crystal	system	method	remark	mean absolute ⁶⁷Zn quadrupolar coupling constant C_Q over 7 sites where that atom is Zn [MHz]	unsigned ⁶⁷Zn QCC (C_Q), min. over 7 Zn sites [MHz]	largest absolute ⁶⁷Zn quadrupole coupling constant C_Q among 7 sites occupied by Zn [MHz]	1σ spread in the magnitude of C_Q(⁶⁷Zn) across 7 Zn sites [MHz]
amorphous InGaZnO4 cooled from the melt at 3 K/ps	nearest metal to an H on metal at an O vacancy holding one H (charge -1; with two electrons trapped on metals)	HSE06 on r2SCAN geometries	such values missed their lab check; a learned potential made the glass; some sites may ionize in a larger cell; most sites are probably less stable than at charge +1	24.8	14.9	39.0	9.5